DFT results

Calculations on Ta₄Pt in P-1, no. 2 with DFT-HSE06 yield a density of states N(E) averaged over approximately EF ± 0.4 eV of 0.585 states/eV per atom.